DFT results

1. AtBr2Y2 [C2/m]: r2SCAN+SOC valence spin splitting 0.00 meV, valence spin splitting coefficient α 0.00 eV Å, conduction spin splitting 0.00 meV, conduction spin splitting coefficient α 0.00 eV Å
2. Al2Ga3Zn2 [Immm]: r2SCAN states at the Fermi level per eV per atom of its element (Zn 3d) 0.010, states at the Fermi level per eV per atom of its element (Ga 4s) 0.086, states at the Fermi level per eV per atom of its element (Ga 4p) 0.25, states at the Fermi level per eV per atom of its element (Al 3p) 0.25